DFT results

## TiAuAl (I4mm), (100) face, 8.8 Å film
hybrid DFT (HSE06) results
theoretical band gap Eg: 0.00 eV

## Zr4RhGa (I422), neutral O interstitial, 24-atom cell
TM results
electronic DOS in a window of about ±0.4 eV centered on the Fermi energy: 1.040 states/eV per atom

## RhPtSi (F-43m)
DFT (r2SCAN) results
electronic DOS in a window of about ±0.4 eV centered on the Fermi energy: 0.314 states/eV per atom

## MgCuPI (Pmm2), Te on the P site, 12.5% Te
DFT (PBEsol) results
electronic DOS in a window of about ±0.4 eV centered on the Fermi energy: 0.424 states/eV per atom

## ZrNiBi (Cmcm)
BEEF-vdW results
theoretical band gap Eg: 0.00 eV

## Au₄In (I4/m), (100) face, 6.6 Å film
r²SCAN+D3(BJ) results
surface energy: 1.22 J/m^2

## CuN₃C₃H₄Cl (P-1)
HSE06+D3(BJ) results
theoretical largest Eg near the Fermi energy: 3.838 eV
theoretical energy separation between the highest filled and lowest empty states: 3.838 eV

## SrMgZn, (001) film, about 8 Å thick (on the ordered crystal's own axes), with Ba for the outermost Sr
optPBE-vdW results
electronic DOS in a window of about ±0.2 eV centered on the Fermi energy: 0.917 states/eV per atom

## cubic perovskite BaNbO3 (Pm-3m), Na substituting for Nb, 1 in 8
AM05 results
remark: doubtful: it includes the strain energy of another functional's geometry
substitutional energy: 1.03 eV

## Cs₂SnCl₄Br₂ (I4/mmm), I on the Cl site, 1 in 16
hybrid DFT (HSE06) results
theoretical largest Eg near the Fermi energy: 2.956 eV
theoretical energy separation between the highest filled and lowest empty states: 2.956 eV

## coesite (SiO2) (C2/c), Be substituting for Si (site 2 of 2), 1 in 8
hybrid DFT (HSE06) results
theoretical largest Eg near the Fermi energy: 5.234 eV
theoretical energy separation between the highest filled and lowest empty states: 2.099 eV
M_tot per cell: 2 μB
largest single-site spin moment (m_max): 0.463 μB
lab value: undoped SiO2 (amorphous, fused silica): band gap = 9.0 eV (298 K)

## BiSb₃S₂Se₂Te₂ (Pm)
HSE06+D3 results
E_mix (ref. Sb₂SSeTe and Bi₂SSeTe, both Pm): 4.709 meV per atom

## CoCu₂ (P-6m2), (11-20) face, 6.2 Å film
DFT (r2SCAN) results
total magnetic moment per atom: 0.62 μ_B/atom

## Ta₆SnAu (Pm-3)
r²SCAN+SOC results
remark: doubtful: it includes the strain energy of another functional's geometry
E_mix (ref. Ta₃Sn and Ta₃Au, both Pm-3n): 32.97 meV per atom

## Ag₄Cu₂AsPSe₈ (C2)
B1WC results
remark: doubtful: it includes the strain energy of another functional's geometry
E_mix (ref. Ag₂CuPSe₄ and Ag₂CuAsSe₄, both I-4): 0.710 meV per atom

## In₃Te (Pnma), (001) face, 16.1 Å film
BEEF-vdW results
remark: doubtful: it includes the strain energy of another functional's geometry
surface energy: 0.23 J/m^2

## Pd₄CuGaAs (P4/mmm), neutral interstitial He, 28-atom cell, from the pure elements
DFT (r2SCAN) results
energy of formation: 1.39 eV

## Si5GeC2Sn2 (Cm)
DFT (PBEsol) results
E_mix (ref. Si₅Ge₃Sn₂ and Si₅C₃Sn₂, both Cm): 6.543 meV per atom

## Sn₂GeSi (I2₁2₁2₁)
DFT (PBEsol) results
B0: 56 GPa

## MgScPtCu (F-43m), Ga substituting for Pt, 1 in 8
DFT (PBEsol) results
remark: doubtful
substitutional energy: 0.98 eV

## RbAuC₂ (P4/mmm)
optB88-vdW results
remark: doubtful: it includes the strain energy of another functional's geometry
formation energy: 0.09 eV/atom

## Ti₄NiPt₃Ge₄ (P-43m)
r²SCAN+rVV10 results
formation energy: -0.90 eV/atom

## MgAu₂Bi (P4/mmm), (110) face, 12.1 Å film
PBEsol+D3 results
electron work function: 4.31 eV

## MgPbSe₂ (R3m), (11-20) face, 10.0 Å film
MACE-MPA-0 (machine-learned potential) results
surface energy: 0.31 J/m^2

## SrSnS₃ (R-3), (11-20) face, 13.6 Å film
r²SCAN+rVV10 results
VBM depth below vacuum: 6.12 eV

## Hf2ZrNbS8 (Pm), neutral S vacancy (site 5 of 8), 24-atom cell, from the pure elements
rVV10 results
energy of formation: 3.63 eV

## Ba₃Y₂O₆ (I4/mmm), (101) face, 12.8 Å film
hybrid DFT (HSE06) results
theoretical smallest direct gap: 3.865 eV

## ZrTiZnGa (I-4m2), Sc on the Zr site, 1 in 8
DFT (PBEsol) results
electronic DOS in a window of about ±0.4 eV centered on the Fermi energy: 0.779 states/eV per atom

## Fr2As3 (Fmmm)
hybrid DFT (HSE06) results
formation energy: -0.45 eV/atom

## TlCuZrSe3 (Cmcm), (110) surface, 11.0 Å film
HISS+SOC results
theoretical smallest direct gap: 1.866 eV

## MgTeMoO₆ (P2₁2₁2), two-dimensional structure, 1 layer
optB88-vdW results
CBM effective mass: 1.11 m_0

## Hf₃Ti₃VN₇ (R3m)
PET-OMat-S (machine-learned potential) results
formation energy: -1.66 eV/atom